LuSc2N3 (#71), +1.6% uniaxial strain along [001] by MACE-MPA-0 (machine-learned potential) → lowest zone-center optical phonon frequency (negative if imaginary) 165.9 cm⁻¹
wurtzite Si0.5Ge0.5 by DFT-PBEsol → lowest zone-center optical phonon frequency (negative if imaginary) 66.32 cm⁻¹
TlInS2-III (#194), +2% biaxial strain in the (11-20) plane, other dimensions held by MACE-MPA-0 (machine-learned potential) → lowest zone-center optical phonon frequency (negative if imaginary) -27.53 cm⁻¹
ordered CdSe0.5Te0.5 (#160), +3% biaxial strain in the (0001) plane, other dimensions held by DFT-PBEsol → lowest zone-center optical phonon frequency (negative if imaginary) 34.53 cm⁻¹
C, nanosheet, +1.2% biaxial strain in its plane by SevenNet-0 (machine-learned potential) → lowest zone-center optical phonon frequency (negative if imaginary) 849.4 cm⁻¹
LiBiTi2O6 (P4/mmm) by SevenNet-0+D3(BJ) (machine-learned potential) → lowest zone-center optical phonon frequency (negative if imaginary) -262.5 cm⁻¹
TlGaSb2 (#123) by DFT-PBEsol → lowest zone-center optical phonon frequency (negative if imaginary) -30.24 cm⁻¹
SrB6 (#221) by CHGNet 0.3.0 (machine-learned potential) → lowest zone-center optical phonon frequency (negative if imaginary) 145.3 cm⁻¹
In3Al3P5As (#25) by GFN1-xTB (tight binding) → lowest zone-center optical phonon frequency (negative if imaginary) 36.03 cm⁻¹
CuGaCr2Se6 (R3) by SevenNet-0 (machine-learned potential) (remark: doubtful: it relaxed to a cell whose proportions differ from the given one's by over 8%) → lowest zone-center optical phonon frequency (negative if imaginary) 38.41 cm⁻¹
ordered Mo0.5W0.5S2, nanosheet, +1.5% biaxial strain in its plane by Stillinger-Weber (force field) → lowest zone-center optical phonon frequency (negative if imaginary) 140.2 cm⁻¹
Li2AuCl3 (P-3m1) by DFT-PBEsol → lowest zone-center optical phonon frequency (negative if imaginary) -90.86 cm⁻¹
CdI2-type HfS2, +2% biaxial strain in the (0001) plane, other dimensions held by PBE+D3(BJ) → lowest zone-center optical phonon frequency (negative if imaginary) 145.9 cm⁻¹, mean electronic dielectric constant ε∞ 8.422, static refractive index n(0) averaged over directions 2.902 [observed: unstrained HfS2 (P-3m1): electronic permittivity = 6.2 (in the basal plane, infrared reflectivity), refractive index = 2.49]
K2PtSeS (#47), -0.8% biaxial strain in the (001) plane by DFT (LDA) → lowest zone-center optical phonon frequency (negative if imaginary) 38.08 cm⁻¹
Sc5Al2N7 (#12) by PET-OMAD-S (machine-learned potential) → lowest zone-center optical phonon frequency (negative if imaginary) 145.4 cm⁻¹
ordered InCl0.5I0.5 (#38) by DFT (LDA) → lowest zone-center optical phonon frequency (negative if imaginary) -28.93 cm⁻¹
RbLaS2 (R-3m), -1.6% uniaxial strain along [0001] by DFT-PBEsol → lowest zone-center optical phonon frequency (negative if imaginary) 72.22 cm⁻¹, mean electronic dielectric constant ε∞ 4.854, static refractive index n(0) averaged over directions 2.203, birefringence (ne − no) -0.280
IrCo2PtSi4 (Pm) by MACE-MPA-0 (machine-learned potential) → lowest zone-center optical phonon frequency (negative if imaginary) 86.85 cm⁻¹
ZrGeO4 (#51) by SevenNet-0 (machine-learned potential) → lowest zone-center optical phonon frequency (negative if imaginary) -36.72 cm⁻¹
LiOsGe2O6 (Fm-3m) by MACE-MPA-0 (machine-learned potential) → lowest zone-center optical phonon frequency (negative if imaginary) -261.0 cm⁻¹
MoSSe (#164) by optB88-vdW → lowest zone-center optical phonon frequency (negative if imaginary) 25.82 cm⁻¹
CaSiO3 (#167) by DFT-PBE → lowest zone-center optical phonon frequency (negative if imaginary) 56.03 cm⁻¹, mean electronic dielectric constant ε∞ 3.829, static refractive index n(0) averaged over directions 1.957, birefringence (ne − no) -0.007 [observed: CaSiO3 (wollastonite, P-1): size of the birefringence = 0.014 (single crystal, at 589 nm); CaSiO3 (β, wollastonite, P-1): refractive index = 1.61]
LaScAl2O6 (#123) by MACE-MPA-0+D3(BJ) (machine-learned potential) → lowest zone-center optical phonon frequency (negative if imaginary) -249.7 cm⁻¹
CaCdZnS3 (#156) by MACE-MPA-0 (machine-learned potential) → lowest zone-center optical phonon frequency (negative if imaginary) 28.19 cm⁻¹
AcBr3 (#176) by r²SCAN+D4 → lowest zone-center optical phonon frequency (negative if imaginary) 58.79 cm⁻¹, mean electronic dielectric constant ε∞ 3.758, static refractive index n(0) averaged over directions 1.939, birefringence (ne − no) 0.069
ReSTe (#160) by rVV10 → lowest zone-center optical phonon frequency (negative if imaginary) 105.2 cm⁻¹
GeWO5 (#107) by MACE-MPA-0 (machine-learned potential) → lowest zone-center optical phonon frequency (negative if imaginary) -165.4 cm⁻¹
PtS2 (#164), +1.6% biaxial strain in the (0001) plane by r²SCAN+D3(BJ)-ATM (remark: doubtful: it relaxed to a cell whose proportions differ from the given one's by over 8%) → lowest zone-center optical phonon frequency (negative if imaginary) 298.0 cm⁻¹
CuPt-type In0.5Ga0.5P, -1.5% biaxial strain in the (0001) plane by DFT-PBEsol → lowest zone-center optical phonon frequency (negative if imaginary) 60.59 cm⁻¹
NbVC (#156) by PET-OMat-S (machine-learned potential) → lowest zone-center optical phonon frequency (negative if imaginary) 183.9 cm⁻¹
Th2Si (#140) by PET-MAD-S 1.6 (machine-learned potential) → lowest zone-center optical phonon frequency (negative if imaginary) -35.99 cm⁻¹
Ca2PI (#166), +2.4% uniaxial strain along [11-20] by DFT-PBE → lowest zone-center optical phonon frequency (negative if imaginary) 57.06 cm⁻¹, mean electronic dielectric constant ε∞ 5.898, static refractive index n(0) averaged over directions 2.429